hybrid DFT (HSE06) gives the Bi(Si) defect in Si2N2O (space group Cmc21) (net spin moment: 1 μB for charge -2, 0 μB for charge -3, metastable defect configuration for charge -2) (remark: it has rearranged away from the named sites; one charge is never the lowest (negative U); the same atoms are lower as another defect) an ε(-2/-3) − Ev of 5.23 eV and an Ec − ε(-2/-3) of 1.37 eV.
collision theory for hard spheres 5 Å across gives the gas-phase ligand exchange Al(CH3)2Cl + Al(N(CH3)2)3 → Al(N(CH3)2)(CH3)Cl + Al(N(CH3)2)2(CH3) (remark: not checked against measurements; no saddle was found, and the real rate may be far lower; the pair may be trapped as a complex) a log10 of an upper bound on the high-pressure-limit rate coefficient in cm³ molecule⁻¹ s⁻¹ at 100 °C of -9.5, a log10 of an upper bound on the high-pressure-limit rate coefficient in cm³ molecule⁻¹ s⁻¹ at 200 °C of -9.5, a log10 of an upper bound on the high-pressure-limit rate coefficient in cm³ molecule⁻¹ s⁻¹ at 300 °C of -9.5 and a log10 of an upper bound on the high-pressure-limit rate coefficient in cm³ molecule⁻¹ s⁻¹ at 400 °C of -9.4.
HSE06//r²SCAN+rVV10 gives the reaction HCl(g) → HCl(surface, split or whole) on initially bare hexagonal La2O3(0001) after adsorption of 0.8 HCl per nm² (cell area 1.20 nm²) (remark: not checked against measurements) a mean reaction energy between zero coverage and this coverage of -1.81 eV.
HSE06 on r²SCAN geometries predicts that an H atom (of a hydroxyl; nearest O at 0.984 and 1.87 Å; its O has Ga at 1.92 Å (which has 3 O), Zn at 2.09 Å (4 O), Zn at 2.11 Å (4 O)) at an O vacancy holding two H (charge +2; as one H on metal and a hydroxyl; the missing O was bonded to 1 Ga and 3 Zn; nearest metals Ga at 1.6 Å, Zn at 2.1 Å, Zn at 2.1 Å, Zn at 2.6 Å and In at 3.4 Å) in amorphous phase of In-Ga-Zn-O with 1:3:6 cation stoichiometry (remark: such values missed their lab check, which had only other elements; a learned potential made the glass) has a ²H quadrupole coupling constant C_Q of 0.243 MHz and an EFG asymmetry parameter η of 0.05.